Relaxed structures from a DFT study of B at the Σ19 (331)[1-10] symmetric tilt grain boundary in fcc Cu

They can include metastable forms and reference structures, such as a clean host or a free molecule. Learned potentials proposed many of the starting structures, and made any amorphous part.

A slab (BCu224), relaxed in r2SCAN with the first 40 atoms held:
225
Lattice="10.1135 0 0 5.0567 11.0209 0 0 0 35.09" pbc="T T F"
Cu 2.552 3.727 16.193
Cu 5.08 3.727 16.193
Cu 7.609 3.727 16.193
Cu 10.136 3.727 16.193
Cu 6.344 9.017 16.222
Cu 8.873 9.017 16.222
Cu 11.401 9.017 16.222
Cu 13.929 9.017 16.222
Cu 5.08 7.002 16.866
Cu 7.609 7.002 16.866
Cu 10.136 7.002 16.866
Cu 12.665 7.002 16.866
Cu 1.288 1.802 16.977
Cu 3.816 1.802 16.977
Cu 6.344 1.802 16.977
Cu 8.873 1.802 16.977
Cu 3.816 5.092 17.889
Cu 6.344 5.092 17.889
Cu 8.873 5.092 17.889
Cu 11.401 5.092 17.889
Cu 6.344 10.6 18.014
Cu 8.873 10.6 18.014
Cu 11.401 10.6 18.014
Cu 13.929 10.6 18.014
Cu 3.816 7.354 18.901
Cu 6.344 7.354 18.901
Cu 8.873 7.354 18.901
Cu 11.401 7.354 18.901
Cu 2.552 1.525 19.023
Cu 5.08 1.525 19.023
Cu 7.609 1.525 19.023
Cu 10.136 1.525 19.023
Cu 3.816 3.534 19.698
Cu 6.344 3.534 19.698
Cu 8.873 3.534 19.698
Cu 11.401 3.534 19.698
Cu 5.08 9.261 19.727
Cu 7.609 9.261 19.727
Cu 10.136 9.261 19.727
Cu 12.665 9.261 19.727
Cu 6.349 1.797 5.914
Cu 1.287 0.417 6.444
Cu 4.118 0.431 6.431
Cu 8.57 0.431 6.433
Cu 5.079 5.937 6.464
Cu 7.61 5.936 6.464
Cu 10.134 5.919 6.475
Cu 12.668 5.92 6.475
B 6.341 0.039 6.779
Cu 3.831 3.892 7.146
Cu 8.857 3.891 7.144
Cu 6.345 3.939 7.157
Cu 11.401 3.89 7.158
Cu 10.177 9.399 7.182
Cu 12.624 9.4 7.181
Cu 5.043 9.478 7.161
Cu 7.645 9.478 7.16
Cu 2.574 1.88 7.906
Cu 10.112 1.88 7.906
Cu 6.344 7.469 7.937
Cu 5.099 1.927 8.022
Cu 7.589 1.926 8.024
Cu 3.82 7.443 7.953
Cu 8.867 7.442 7.954
Cu 11.399 7.4 7.985
Cu 2.555 5.351 8.818
Cu 5.08 5.372 8.821
Cu 7.606 5.372 8.821
Cu 10.13 5.35 8.818
Cu 6.343 10.887 8.812
Cu 8.869 10.885 8.835
Cu 13.93 10.884 8.835
Cu 11.4 10.872 8.87
Cu 3.808 3.311 9.616
Cu 8.877 3.311 9.616
Cu 11.399 3.287 9.592
Cu 5.077 8.857 9.629
Cu 7.608 8.857 9.629
Cu 6.343 3.34 9.657
Cu 10.133 8.84 9.651
Cu 12.666 8.84 9.651
Cu 2.552 1.292 10.448
Cu 10.135 1.292 10.448
Cu 3.814 6.819 10.439
Cu 6.344 6.83 10.432
Cu 8.873 6.819 10.439
Cu 11.4 6.808 10.448
Cu 5.08 1.297 10.478
Cu 7.608 1.298 10.479
Cu 2.547 4.75 11.237
Cu 5.074 4.767 11.249
Cu 7.614 4.768 11.248
Cu 10.139 4.75 11.236
Cu 6.344 10.309 11.287
Cu 8.876 10.308 11.303
Cu 11.401 10.302 11.323
Cu 13.926 10.308 11.304
Cu 1.287 2.717 12.077
Cu 3.814 2.723 12.089
Cu 6.344 2.728 12.105
Cu 8.875 2.722 12.09
Cu 5.079 8.292 12.09
Cu 7.609 8.292 12.09
Cu 10.136 8.286 12.098
Cu 12.663 8.286 12.098
Cu 3.812 6.22 12.858
Cu 6.344 6.224 12.855
Cu 8.876 6.22 12.859
Cu 11.4 6.214 12.861
Cu 2.552 0.715 12.967
Cu 5.081 0.718 12.981
Cu 7.609 0.717 12.98
Cu 10.138 0.715 12.966
Cu 2.551 4.17 13.687
Cu 5.079 4.175 13.691
Cu 7.612 4.175 13.691
Cu 10.141 4.17 13.687
Cu 11.403 9.749 13.815
Cu 6.345 9.751 13.797
Cu 8.875 9.751 13.804
Cu 13.929 9.752 13.803
Cu 5.083 7.681 14.484
Cu 7.611 7.681 14.484
Cu 10.141 7.679 14.487
Cu 12.667 7.678 14.487
Cu 1.291 2.158 14.573
Cu 3.817 2.159 14.575
Cu 6.347 2.163 14.581
Cu 8.878 2.16 14.575
Cu 3.817 5.636 15.272
Cu 6.347 5.637 15.271
Cu 8.876 5.636 15.272
Cu 11.403 5.635 15.274
Cu 2.552 0.101 15.589
Cu 5.08 0.102 15.596
Cu 7.61 0.103 15.597
Cu 10.139 0.102 15.59
Cu 5.08 5.649 20.297
Cu 7.609 5.649 20.298
Cu 10.137 5.649 20.299
Cu 12.665 5.649 20.299
Cu 1.289 0.156 20.624
Cu 3.816 0.157 20.625
Cu 6.345 0.157 20.625
Cu 8.874 0.157 20.625
Cu 3.813 7.695 21.319
Cu 6.342 7.695 21.319
Cu 8.871 7.695 21.319
Cu 11.399 7.694 21.319
Cu 2.551 2.192 21.416
Cu 5.079 2.192 21.416
Cu 7.607 2.192 21.416
Cu 10.136 2.192 21.416
Cu 3.814 4.269 22.095
Cu 6.342 4.27 22.094
Cu 8.871 4.269 22.095
Cu 11.399 4.269 22.095
Cu 5.078 9.71 22.216
Cu 7.607 9.71 22.216
Cu 10.135 9.71 22.215
Cu 12.663 9.71 22.215
Cu 5.078 6.258 22.92
Cu 7.607 6.257 22.92
Cu 10.135 6.257 22.921
Cu 12.663 6.258 22.921
Cu 1.286 0.733 23.041
Cu 3.814 0.733 23.042
Cu 6.343 0.734 23.043
Cu 8.872 0.733 23.042
Cu 2.551 2.803 23.804
Cu 5.08 2.804 23.804
Cu 7.608 2.804 23.804
Cu 10.137 2.804 23.804
Cu 3.815 8.259 23.814
Cu 6.344 8.259 23.814
Cu 8.872 8.259 23.815
Cu 11.4 8.259 23.814
Cu 3.815 4.83 24.587
Cu 6.343 4.83 24.587
Cu 8.872 4.83 24.587
Cu 11.4 4.83 24.587
Cu 5.079 10.301 24.666
Cu 7.607 10.301 24.666
Cu 10.136 10.301 24.664
Cu 12.664 10.301 24.665
Cu 5.08 6.824 25.436
Cu 7.608 6.824 25.436
Cu 10.137 6.824 25.436
Cu 12.665 6.824 25.436
Cu 1.288 1.327 25.458
Cu 3.816 1.327 25.458
Cu 6.344 1.327 25.459
Cu 8.873 1.327 25.458
Cu 2.551 3.383 26.229
Cu 5.079 3.383 26.229
Cu 7.608 3.383 26.229
Cu 10.136 3.383 26.228
Cu 6.344 8.856 26.263
Cu 8.872 8.856 26.264
Cu 11.4 8.856 26.263
Cu 13.929 8.856 26.263
Cu 3.816 5.426 27.103
Cu 6.344 5.426 27.104
Cu 8.872 5.426 27.104
Cu 11.401 5.426 27.104
Cu 5.081 10.937 27.142
Cu 7.609 10.936 27.142
Cu 10.137 10.936 27.141
Cu 12.666 10.936 27.141
Cu 1.288 1.923 27.895
Cu 3.816 1.923 27.895
Cu 6.344 1.922 27.895
Cu 8.873 1.922 27.895
Cu 5.081 7.402 27.911
Cu 7.609 7.402 27.911
Cu 10.137 7.402 27.912
Cu 12.665 7.402 27.911
Cu 2.552 3.932 28.595
Cu 5.08 3.932 28.595
Cu 7.609 3.932 28.595
Cu 10.137 3.932 28.594
Cu 6.346 9.417 28.614
Cu 8.874 9.417 28.614
Cu 11.403 9.417 28.614
Cu 13.931 9.417 28.614

A slab (BCu224), relaxed in r2SCAN with the first 40 atoms held:
225
Lattice="10.1135 0 0 5.0567 11.0209 0 0 0 35.09" pbc="T T F"
Cu 2.552 3.727 16.193
Cu 5.08 3.727 16.193
Cu 7.609 3.727 16.193
Cu 10.136 3.727 16.193
Cu 6.344 9.017 16.222
Cu 8.873 9.017 16.222
Cu 11.401 9.017 16.222
Cu 13.929 9.017 16.222
Cu 5.08 7.002 16.866
Cu 7.609 7.002 16.866
Cu 10.136 7.002 16.866
Cu 12.665 7.002 16.866
Cu 1.288 1.802 16.977
Cu 3.816 1.802 16.977
Cu 6.344 1.802 16.977
Cu 8.873 1.802 16.977
Cu 3.816 5.092 17.889
Cu 6.344 5.092 17.889
Cu 8.873 5.092 17.889
Cu 11.401 5.092 17.889
Cu 6.344 10.6 18.014
Cu 8.873 10.6 18.014
Cu 11.401 10.6 18.014
Cu 13.929 10.6 18.014
Cu 3.816 7.354 18.901
Cu 6.344 7.354 18.901
Cu 8.873 7.354 18.901
Cu 11.401 7.354 18.901
Cu 2.552 1.525 19.023
Cu 5.08 1.525 19.023
Cu 7.609 1.525 19.023
Cu 10.136 1.525 19.023
Cu 3.816 3.534 19.698
Cu 6.344 3.534 19.698
Cu 8.873 3.534 19.698
Cu 11.401 3.534 19.698
Cu 5.08 9.261 19.727
Cu 7.609 9.261 19.727
Cu 10.136 9.261 19.727
Cu 12.665 9.261 19.727
Cu 10.145 7.297 5.947
Cu 5.083 5.94 6.449
Cu 7.949 5.944 6.439
Cu 12.337 5.947 6.439
Cu 1.295 0.393 6.471
Cu 3.82 0.41 6.458
Cu 6.351 0.41 6.459
Cu 8.875 0.393 6.472
B 10.14 5.494 6.715
Cu 3.783 3.965 7.146
Cu 6.386 3.966 7.146
Cu 8.916 3.863 7.158
Cu 11.367 3.865 7.159
Cu 5.085 9.398 7.174
Cu 7.626 9.404 7.159
Cu 12.658 9.404 7.158
Cu 10.142 9.452 7.173
Cu 2.563 1.914 7.936
Cu 5.084 1.945 7.917
Cu 7.605 1.913 7.938
Cu 3.795 7.398 7.922
Cu 6.372 7.398 7.922
Cu 10.141 1.869 7.973
Cu 8.89 7.465 8.047
Cu 11.392 7.465 8.049
Cu 2.554 5.368 8.818
Cu 5.083 5.369 8.798
Cu 7.612 5.368 8.817
Cu 10.139 5.362 8.829
Cu 6.352 10.864 8.833
Cu 8.877 10.887 8.834
Cu 11.403 10.887 8.835
Cu 13.928 10.864 8.833
Cu 3.817 3.314 9.6
Cu 6.349 3.313 9.6
Cu 8.874 3.298 9.619
Cu 11.406 3.299 9.619
Cu 5.082 8.828 9.62
Cu 7.604 8.855 9.649
Cu 12.675 8.856 9.649
Cu 10.14 8.885 9.691
Cu 5.083 1.302 10.445
Cu 3.816 6.817 10.431
Cu 6.349 6.817 10.432
Cu 2.554 1.292 10.454
Cu 7.613 1.291 10.454
Cu 10.14 1.281 10.463
Cu 8.878 6.822 10.461
Cu 11.402 6.823 10.462
Cu 2.552 4.756 11.239
Cu 5.083 4.758 11.223
Cu 7.615 4.756 11.237
Cu 10.14 4.75 11.253
Cu 6.344 10.302 11.302
Cu 8.871 10.32 11.316
Cu 11.41 10.321 11.316
Cu 13.935 10.302 11.302
Cu 1.289 2.718 12.086
Cu 3.818 2.722 12.079
Cu 6.348 2.722 12.078
Cu 8.876 2.718 12.085
Cu 5.082 8.284 12.086
Cu 7.61 8.292 12.101
Cu 10.14 8.299 12.118
Cu 12.669 8.291 12.102
Cu 3.819 6.217 12.852
Cu 6.347 6.217 12.853
Cu 8.876 6.219 12.864
Cu 11.403 6.218 12.863
Cu 2.551 0.719 12.974
Cu 5.083 0.722 12.972
Cu 7.614 0.719 12.975
Cu 10.139 0.712 12.975
Cu 2.554 4.171 13.685
Cu 5.083 4.173 13.677
Cu 7.613 4.171 13.685
Cu 10.14 4.167 13.696
Cu 6.346 9.749 13.805
Cu 13.935 9.749 13.806
Cu 8.874 9.755 13.812
Cu 11.406 9.755 13.812
Cu 5.085 7.678 14.483
Cu 7.612 7.678 14.487
Cu 10.142 7.68 14.494
Cu 12.671 7.678 14.487
Cu 1.291 2.159 14.575
Cu 3.82 2.163 14.574
Cu 6.348 2.163 14.574
Cu 8.877 2.16 14.575
Cu 3.82 5.634 15.27
Cu 6.346 5.633 15.27
Cu 8.874 5.634 15.273
Cu 11.404 5.635 15.273
Cu 2.553 0.103 15.592
Cu 5.082 0.105 15.59
Cu 7.611 0.104 15.591
Cu 10.139 0.102 15.593
Cu 5.08 5.648 20.299
Cu 7.608 5.649 20.3
Cu 10.137 5.65 20.299
Cu 12.666 5.65 20.3
Cu 1.288 0.157 20.624
Cu 3.817 0.157 20.623
Cu 6.345 0.157 20.624
Cu 8.874 0.157 20.625
Cu 3.814 7.695 21.319
Cu 6.342 7.695 21.319
Cu 8.87 7.695 21.32
Cu 11.399 7.695 21.32
Cu 2.55 2.192 21.416
Cu 5.079 2.192 21.416
Cu 7.608 2.192 21.415
Cu 10.135 2.192 21.416
Cu 3.813 4.27 22.095
Cu 6.342 4.27 22.096
Cu 8.87 4.27 22.094
Cu 11.398 4.27 22.094
Cu 5.078 9.71 22.215
Cu 7.606 9.71 22.216
Cu 10.135 9.71 22.215
Cu 12.663 9.71 22.215
Cu 5.078 6.257 22.92
Cu 7.606 6.258 22.922
Cu 10.134 6.258 22.922
Cu 12.663 6.258 22.921
Cu 1.286 0.734 23.041
Cu 3.814 0.733 23.041
Cu 6.343 0.734 23.041
Cu 8.871 0.734 23.042
Cu 2.551 2.804 23.803
Cu 5.08 2.804 23.803
Cu 7.608 2.804 23.803
Cu 10.136 2.804 23.803
Cu 3.815 8.26 23.815
Cu 6.343 8.26 23.815
Cu 8.872 8.26 23.815
Cu 11.4 8.26 23.815
Cu 3.814 4.831 24.588
Cu 6.343 4.831 24.588
Cu 8.871 4.83 24.587
Cu 11.399 4.83 24.587
Cu 5.079 10.302 24.665
Cu 7.607 10.302 24.665
Cu 10.136 10.302 24.665
Cu 12.664 10.302 24.665
Cu 5.079 6.824 25.436
Cu 7.607 6.824 25.437
Cu 10.136 6.824 25.437
Cu 12.665 6.824 25.436
Cu 1.287 1.328 25.458
Cu 3.816 1.328 25.457
Cu 6.344 1.328 25.457
Cu 8.872 1.328 25.458
Cu 2.55 3.383 26.229
Cu 5.079 3.383 26.228
Cu 7.607 3.383 26.229
Cu 10.136 3.383 26.229
Cu 6.343 8.856 26.263
Cu 8.872 8.856 26.264
Cu 11.4 8.856 26.264
Cu 13.929 8.856 26.263
Cu 3.815 5.426 27.105
Cu 6.344 5.426 27.105
Cu 8.872 5.426 27.105
Cu 11.4 5.426 27.105
Cu 5.08 10.937 27.142
Cu 7.609 10.937 27.141
Cu 10.137 10.937 27.141
Cu 12.665 10.937 27.142
Cu 1.287 1.923 27.896
Cu 3.816 1.923 27.894
Cu 6.344 1.923 27.895
Cu 8.873 1.923 27.896
Cu 5.08 7.402 27.912
Cu 7.608 7.402 27.912
Cu 10.136 7.402 27.913
Cu 12.665 7.402 27.912
Cu 2.552 3.932 28.595
Cu 5.08 3.932 28.595
Cu 7.608 3.932 28.595
Cu 10.137 3.932 28.595
Cu 6.346 9.418 28.614
Cu 8.874 9.418 28.614
Cu 11.402 9.418 28.614
Cu 13.931 9.418 28.614

A slab (BCu224), relaxed in r2SCAN with the first 40 atoms held:
225
Lattice="10.1135 0 0 5.0567 11.0209 0 0 0 35.09" pbc="T T F"
Cu 2.552 3.727 16.193
Cu 5.08 3.727 16.193
Cu 7.609 3.727 16.193
Cu 10.136 3.727 16.193
Cu 6.344 9.017 16.222
Cu 8.873 9.017 16.222
Cu 11.401 9.017 16.222
Cu 13.929 9.017 16.222
Cu 5.08 7.002 16.866
Cu 7.609 7.002 16.866
Cu 10.136 7.002 16.866
Cu 12.665 7.002 16.866
Cu 1.288 1.802 16.977
Cu 3.816 1.802 16.977
Cu 6.344 1.802 16.977
Cu 8.873 1.802 16.977
Cu 3.816 5.092 17.889
Cu 6.344 5.092 17.889
Cu 8.873 5.092 17.889
Cu 11.401 5.092 17.889
Cu 6.344 10.6 18.014
Cu 8.873 10.6 18.014
Cu 11.401 10.6 18.014
Cu 13.929 10.6 18.014
Cu 3.816 7.354 18.901
Cu 6.344 7.354 18.901
Cu 8.873 7.354 18.901
Cu 11.401 7.354 18.901
Cu 2.552 1.525 19.023
Cu 5.08 1.525 19.023
Cu 7.609 1.525 19.023
Cu 10.136 1.525 19.023
Cu 3.816 3.534 19.698
Cu 6.344 3.534 19.698
Cu 8.873 3.534 19.698
Cu 11.401 3.534 19.698
Cu 5.08 9.261 19.727
Cu 7.609 9.261 19.727
Cu 10.136 9.261 19.727
Cu 12.665 9.261 19.727
Cu 1.292 0.406 6.471
Cu 3.82 0.406 6.47
Cu 6.349 0.406 6.471
Cu 8.877 0.406 6.471
Cu 5.085 5.935 6.475
Cu 7.613 5.935 6.475
Cu 10.142 5.935 6.474
Cu 12.67 5.935 6.474
Cu 3.821 3.915 7.165
Cu 6.349 3.915 7.166
Cu 8.877 3.914 7.165
Cu 11.406 3.914 7.165
Cu 5.084 9.422 7.181
Cu 7.612 9.422 7.181
Cu 10.141 9.421 7.181
Cu 12.669 9.421 7.181
Cu 2.555 1.916 7.945
Cu 5.083 1.916 7.945
Cu 7.612 1.916 7.945
Cu 10.14 1.916 7.946
Cu 3.819 7.436 7.968
Cu 6.347 7.436 7.968
Cu 8.876 7.436 7.969
Cu 11.404 7.436 7.968
Cu 2.554 5.366 8.825
Cu 5.083 5.366 8.826
Cu 7.611 5.366 8.826
Cu 10.139 5.366 8.825
Cu 6.347 10.882 8.838
Cu 8.875 10.882 8.837
Cu 11.403 10.882 8.837
Cu 13.931 10.883 8.838
Cu 3.818 3.309 9.616
Cu 6.346 3.309 9.616
Cu 8.874 3.309 9.616
Cu 11.403 3.309 9.616
Cu 5.082 8.853 9.646
Cu 7.61 8.853 9.646
Cu 10.139 8.853 9.646
Cu 12.667 8.853 9.645
Cu 3.818 6.823 10.445
Cu 6.346 6.822 10.445
Cu 8.875 6.822 10.445
Cu 11.403 6.823 10.445
Cu 2.554 1.295 10.456
Cu 5.082 1.295 10.456
Cu 7.61 1.296 10.456
Cu 10.139 1.295 10.457
Cu 2.554 4.757 11.241
Cu 5.082 4.757 11.242
Cu 7.61 4.757 11.241
Cu 10.139 4.757 11.241
Cu 6.346 10.31 11.305
Cu 8.874 10.309 11.304
Cu 11.403 10.309 11.304
Cu 13.931 10.31 11.305
Cu 1.289 2.721 12.087
Cu 3.818 2.721 12.087
Cu 6.346 2.721 12.087
Cu 8.874 2.721 12.087
Cu 5.082 8.292 12.1
Cu 7.61 8.292 12.099
Cu 10.138 8.292 12.1
Cu 12.667 8.292 12.099
Cu 3.817 6.218 12.858
Cu 6.346 6.218 12.858
Cu 8.874 6.218 12.858
Cu 11.402 6.218 12.858
Cu 2.554 0.717 12.971
Cu 5.082 0.716 12.97
Cu 7.61 0.717 12.971
Cu 10.138 0.717 12.972
Cu 2.554 4.171 13.688
Cu 5.082 4.171 13.689
Cu 7.61 4.171 13.688
Cu 10.139 4.171 13.688
Cu 6.346 9.752 13.808
Cu 8.874 9.752 13.807
Cu 11.403 9.752 13.806
Cu 13.931 9.752 13.808
Cu 5.084 7.679 14.487
Cu 7.612 7.68 14.487
Cu 10.14 7.679 14.487
Cu 12.669 7.679 14.487
Cu 1.291 2.16 14.574
Cu 3.82 2.159 14.575
Cu 6.347 2.159 14.575
Cu 8.876 2.16 14.575
Cu 3.818 5.635 15.271
Cu 6.347 5.635 15.271
Cu 8.875 5.635 15.271
Cu 11.403 5.635 15.272
Cu 2.554 0.103 15.591
Cu 5.082 0.102 15.589
Cu 7.609 0.103 15.591
Cu 10.138 0.103 15.593
Cu 5.08 5.647 20.303
Cu 7.608 5.648 20.299
Cu 12.667 5.649 20.299
Cu 10.137 5.651 20.293
Cu 1.288 0.157 20.625
Cu 3.817 0.159 20.627
Cu 6.345 0.158 20.627
Cu 8.874 0.157 20.624
Cu 3.818 7.691 21.321
Cu 6.341 7.691 21.322
Cu 8.87 7.699 21.317
Cu 11.403 7.699 21.316
Cu 2.55 2.191 21.419
Cu 5.08 2.192 21.424
Cu 7.61 2.192 21.418
Cu 10.137 2.188 21.407
Cu 3.815 4.266 22.1
Cu 6.344 4.267 22.098
Cu 8.872 4.271 22.088
Cu 11.399 4.269 22.09
Cu 5.078 9.704 22.212
Cu 7.603 9.71 22.215
Cu 10.136 9.716 22.217
Cu 12.668 9.711 22.213
Cu 5.079 6.251 22.934
Cu 7.607 6.257 22.92
Cu 10.136 6.263 22.905
Cu 12.665 6.256 22.919
Cu 1.284 0.729 23.042
Cu 3.813 0.734 23.05
Cu 6.346 0.735 23.049
Cu 8.873 0.729 23.041
Cu 2.548 2.802 23.806
Cu 5.081 2.803 23.82
Cu 7.613 2.803 23.806
Cu 10.137 2.797 23.788
Cu 3.819 8.251 23.819
Cu 6.34 8.25 23.819
Cu 8.867 8.269 23.807
Cu 11.407 8.269 23.807
Cu 3.812 4.823 24.598
Cu 6.345 4.824 24.598
Cu 8.873 4.83 24.571
Cu 11.399 4.83 24.572
Cu 5.08 10.285 24.658
Cu 7.606 10.297 24.667
Cu 10.136 10.309 24.676
Cu 12.666 10.297 24.666
Cu 7.603 6.822 25.437
Cu 10.137 6.85 25.395
Cu 12.67 6.822 25.437
Cu 1.29 1.315 25.452
Cu 3.814 1.332 25.473
Cu 6.347 1.332 25.472
Cu 8.871 1.315 25.451
Cu 5.08 6.798 25.463
Cu 2.55 3.383 26.235
Cu 7.608 3.385 26.235
Cu 10.135 3.369 26.211
Cu 5.079 3.386 26.254
Cu 6.348 8.838 26.268
Cu 13.925 8.838 26.267
Cu 8.872 8.862 26.266
Cu 11.401 8.862 26.265
Cu 8.893 5.441 27.034
Cu 11.38 5.439 27.034
Cu 3.79 5.388 27.149
Cu 6.37 5.388 27.149
Cu 5.081 10.895 27.116
Cu 7.615 10.94 27.149
Cu 12.661 10.939 27.148
Cu 10.138 10.97 27.167
Cu 1.248 1.888 27.898
Cu 8.913 1.888 27.896
Cu 3.779 1.977 27.913
Cu 6.382 1.977 27.912
Cu 5.08 7.377 27.916
Cu 7.625 7.381 27.934
Cu 10.137 7.435 27.914
Cu 12.65 7.381 27.931
B 10.139 3.535 28.316
Cu 2.242 3.948 28.639
Cu 5.08 3.939 28.621
Cu 7.922 3.949 28.637
Cu 6.349 9.402 28.61
Cu 8.873 9.424 28.622
Cu 11.405 9.423 28.621
Cu 13.928 9.402 28.609
Cu 10.138 5.302 29.151

A slab (BCu224), relaxed in r2SCAN with the first 40 atoms held:
225
Lattice="10.1135 0 0 5.0567 11.0209 0 0 0 35.09" pbc="T T F"
Cu 2.552 3.727 16.193
Cu 5.08 3.727 16.193
Cu 7.609 3.727 16.193
Cu 10.136 3.727 16.193
Cu 6.344 9.017 16.222
Cu 8.873 9.017 16.222
Cu 11.401 9.017 16.222
Cu 13.929 9.017 16.222
Cu 5.08 7.002 16.866
Cu 7.609 7.002 16.866
Cu 10.136 7.002 16.866
Cu 12.665 7.002 16.866
Cu 1.288 1.802 16.977
Cu 3.816 1.802 16.977
Cu 6.344 1.802 16.977
Cu 8.873 1.802 16.977
Cu 3.816 5.092 17.889
Cu 6.344 5.092 17.889
Cu 8.873 5.092 17.889
Cu 11.401 5.092 17.889
Cu 6.344 10.6 18.014
Cu 8.873 10.6 18.014
Cu 11.401 10.6 18.014
Cu 13.929 10.6 18.014
Cu 3.816 7.354 18.901
Cu 6.344 7.354 18.901
Cu 8.873 7.354 18.901
Cu 11.401 7.354 18.901
Cu 2.552 1.525 19.023
Cu 5.08 1.525 19.023
Cu 7.609 1.525 19.023
Cu 10.136 1.525 19.023
Cu 3.816 3.534 19.698
Cu 6.344 3.534 19.698
Cu 8.873 3.534 19.698
Cu 11.401 3.534 19.698
Cu 5.08 9.261 19.727
Cu 7.609 9.261 19.727
Cu 10.136 9.261 19.727
Cu 12.665 9.261 19.727
Cu 1.294 0.405 6.472
Cu 3.823 0.405 6.472
Cu 6.351 0.405 6.472
Cu 8.879 0.405 6.472
Cu 5.088 5.934 6.476
Cu 7.616 5.934 6.476
Cu 10.144 5.934 6.476
Cu 12.672 5.934 6.476
Cu 3.823 3.913 7.167
Cu 6.351 3.913 7.167
Cu 8.88 3.913 7.166
Cu 11.408 3.913 7.166
Cu 5.087 9.421 7.181
Cu 7.615 9.421 7.182
Cu 10.143 9.421 7.183
Cu 12.672 9.421 7.182
Cu 2.558 1.915 7.947
Cu 5.086 1.915 7.947
Cu 7.614 1.915 7.947
Cu 10.143 1.915 7.947
Cu 3.822 7.435 7.968
Cu 6.35 7.435 7.969
Cu 8.879 7.435 7.969
Cu 11.406 7.435 7.969
Cu 2.556 5.365 8.826
Cu 5.085 5.365 8.826
Cu 7.613 5.365 8.826
Cu 10.142 5.365 8.825
Cu 6.349 10.882 8.838
Cu 8.877 10.882 8.839
Cu 11.406 10.881 8.839
Cu 13.934 10.882 8.838
Cu 3.82 3.308 9.617
Cu 6.348 3.308 9.617
Cu 8.877 3.308 9.616
Cu 11.405 3.308 9.616
Cu 5.084 8.852 9.645
Cu 7.613 8.852 9.646
Cu 10.141 8.852 9.647
Cu 12.669 8.852 9.646
Cu 3.82 6.822 10.445
Cu 6.349 6.822 10.445
Cu 8.877 6.822 10.445
Cu 11.405 6.822 10.445
Cu 2.556 1.294 10.457
Cu 5.084 1.295 10.456
Cu 7.613 1.294 10.458
Cu 10.141 1.294 10.457
Cu 2.555 4.756 11.241
Cu 5.084 4.756 11.241
Cu 7.613 4.756 11.242
Cu 10.141 4.756 11.241
Cu 6.348 10.309 11.305
Cu 8.877 10.309 11.306
Cu 11.405 10.309 11.306
Cu 13.934 10.309 11.305
Cu 1.291 2.72 12.088
Cu 3.819 2.72 12.088
Cu 6.348 2.72 12.088
Cu 8.876 2.721 12.087
Cu 5.084 8.291 12.099
Cu 7.612 8.291 12.099
Cu 10.141 8.291 12.101
Cu 12.669 8.291 12.099
Cu 3.819 6.218 12.858
Cu 6.347 6.218 12.858
Cu 8.876 6.218 12.858
Cu 11.404 6.218 12.858
Cu 2.554 0.716 12.972
Cu 5.083 0.716 12.97
Cu 7.612 0.716 12.972
Cu 10.14 0.716 12.973
Cu 2.555 4.171 13.688
Cu 5.083 4.171 13.688
Cu 7.612 4.171 13.689
Cu 10.14 4.171 13.688
Cu 6.347 9.751 13.808
Cu 8.875 9.751 13.808
Cu 11.404 9.751 13.808
Cu 13.932 9.751 13.808
Cu 5.085 7.678 14.486
Cu 7.612 7.678 14.486
Cu 10.141 7.679 14.488
Cu 12.67 7.679 14.486
Cu 1.292 2.159 14.575
Cu 3.821 2.159 14.575
Cu 6.348 2.16 14.575
Cu 8.877 2.16 14.575
Cu 3.819 5.635 15.271
Cu 6.347 5.635 15.271
Cu 8.876 5.636 15.271
Cu 11.404 5.635 15.271
Cu 2.553 0.103 15.591
Cu 5.082 0.103 15.589
Cu 7.611 0.103 15.591
Cu 10.139 0.102 15.592
Cu 5.08 5.645 20.296
Cu 7.61 5.647 20.298
Cu 10.137 5.649 20.3
Cu 12.665 5.647 20.298
Cu 1.289 0.161 20.623
Cu 3.818 0.159 20.627
Cu 6.344 0.158 20.626
Cu 8.873 0.16 20.622
Cu 3.813 7.678 21.322
Cu 6.345 7.678 21.323
Cu 8.872 7.688 21.328
Cu 11.399 7.689 21.326
Cu 2.554 2.2 21.416
Cu 5.08 2.2 21.415
Cu 7.606 2.199 21.414
Cu 10.136 2.201 21.412
Cu 3.813 4.277 22.097
Cu 6.343 4.277 22.098
Cu 8.871 4.276 22.098
Cu 11.398 4.277 22.098
Cu 5.079 9.69 22.182
Cu 7.606 9.705 22.21
Cu 10.135 9.708 22.218
Cu 12.664 9.705 22.209
Cu 5.077 6.248 22.94
Cu 7.612 6.249 22.939
Cu 12.658 6.25 22.939
Cu 10.135 6.252 22.941
Cu 1.288 0.746 23.025
Cu 3.816 0.743 23.038
Cu 6.34 0.743 23.037
Cu 8.87 0.745 23.026
Cu 2.554 2.825 23.803
Cu 5.079 2.826 23.802
Cu 7.604 2.826 23.803
Cu 10.137 2.825 23.802
Cu 3.811 8.24 23.812
Cu 6.347 8.24 23.812
Cu 8.873 8.255 23.825
Cu 11.4 8.255 23.825
Cu 3.81 4.835 24.617
Cu 6.347 4.835 24.617
Cu 8.874 4.828 24.622
Cu 11.397 4.828 24.622
Cu 5.079 10.276 24.566
Cu 7.607 10.304 24.644
Cu 12.663 10.304 24.642
Cu 10.135 10.308 24.66
Cu 1.303 1.365 25.426
Cu 3.823 1.356 25.442
Cu 6.336 1.356 25.442
Cu 8.855 1.366 25.426
Cu 5.079 6.822 25.465
Cu 7.612 6.818 25.465
Cu 10.136 6.82 25.462
Cu 12.66 6.817 25.465
Cu 5.079 3.409 26.248
Cu 2.534 3.378 26.267
Cu 7.623 3.377 26.269
Cu 10.135 3.355 26.27
Cu 6.353 8.852 26.254
Cu 8.875 8.858 26.266
Cu 11.397 8.858 26.265
Cu 13.919 8.852 26.255
Cu 5.081 10.906 26.869
Cu 7.648 10.944 27.075
Cu 10.136 10.947 27.117
Cu 12.625 10.945 27.074
Cu 8.873 5.435 27.154
Cu 11.398 5.434 27.153
Cu 3.813 5.456 27.162
Cu 6.346 5.457 27.163
Cu 3.815 1.918 27.893
Cu 6.343 1.916 27.894
Cu 10.137 7.43 27.931
Cu 5.079 7.494 27.935
Cu 7.588 7.475 27.934
Cu 12.685 7.473 27.933
Cu 1.261 1.772 28.075
Cu 8.897 1.769 28.079
Cu 2.537 3.889 28.61
Cu 5.08 3.92 28.613
Cu 7.623 3.887 28.611
Cu 10.136 3.884 28.61
Cu 8.869 9.459 28.615
Cu 11.407 9.458 28.613
Cu 6.317 9.636 28.659
Cu 13.96 9.637 28.656
B 10.138 0.275 28.808
